When LiCuF4(1 0 0) in I4/mcm is calculated with DFT-r2SCAN, the E_surf is 0.25 J/m2.